Simulation summary

Q: What does SevenNet-l3i5 (machine-learned potential) give for NaCrN2 [I-42d] (+1.6% biaxial strain in the (001) plane)?
A: The atomic volume is 13.7 Å³/atom.

Q: What does r2SCAN give for KLiNb2O6 [R3m]?
A: The atomic volume is 15.6 Å³/atom.

Q: What does PET-OMAD-S (machine-learned potential) give for Pb4SnS5 [No. 71]?
A: The atomic volume is 25.3 Å³/atom.

Task: estimate the PBE result for Ba3Ti2ZrO9 [No. 65].
Answer: atomic volume 13.7 Å³/atom